First-principles data

Q: What does rev-vdW-DF2 give for cyclo[CCH(O)CH2CH2CCHCH2CH2] adsorbed on Rh(111)?
A: The shortest O-Rh distance (adsorbate O, surface Rh) is 1.96 angstrom, the shortest C-Rh distance (adsorbate C, surface Rh) is 2.04 angstrom, the shortest H-Rh distance (adsorbate H, surface Rh) is 1.92 angstrom, the oxygen–carbon bond length in the adsorbate is 1.41 angstrom, the largest C-C bond length inside the adsorbate is 1.55 angstrom and the carbon–hydrogen bond length in the adsorbate is 1.15 angstrom.